DFT results

* MoWS4, two-dimensional (2D) nanosheet: LDA EA 4.2 eV